{"compound": "I-copper tungsten sulfide", "method": "r2SCAN+rVV10", "atomic volume [Å^3/atom]": 21}
{"compound": "Pt9Au", "space_group": "C2/m, #12", "method": "r2SCAN+rVV10", "E_form [eV/atom]": 0.0}
{"compound": "ZrGeO4", "space_group": "I41/a", "method": "r2SCAN", "self-trapped hole (STH) level above Ev [eV]": 1.47, "self-trapping energy of the hole polaron [eV]": 0.47}
{"compound": "La3Cr2N6", "space_group": "C2/m, #12", "method": "r2SCAN", "net magnetic moment μ [μB/atom]": 0.1}
{"compound": "SrNiSi3", "space_group": "I4mm", "system": "(112) surface, no spin", "method": "r2SCAN", "γ_surf [J/m2]": 1.0}
{"compound": "RaNi2As2", "space_group": "I4/mmm", "system": "(001) surface, no spin", "method": "r2SCAN", "γ_surf [J/m2]": 0.7}
{"compound": "Gd4Ir3Pd", "space_group": "Im-3m, #229", "method": "r2SCAN", "E_form [eV/atom]": -0.8}
{"compound": "CeThN3H", "space_group": "P3m1", "method": "r2SCAN+rVV10", "atomic volume [Å^3/atom]": 14}